DFT results

According to SevenNet-l3i5 (machine-learned potential), ordered Zr0.5Ti0.5N in P4/mmm (-0.5% (110) biaxial strain) has an E_strained − E_unstrained of 1.030 meV/atom and an average in-plane stress (tensile positive) of -3.009 GPa.

At the LDA level, ordered Mo0.5W0.5SSe in P3m1 shows an E_form of -0.86 eV atom⁻¹.